Calculated properties

tantalum molybdenum silicide (Ta2MoSi6) in C222, no. 21 | PET-OMat-S (machine-learned potential) | lowest optical phonon frequency at Γ (imaginary shown as negative): 127.2 cm⁻¹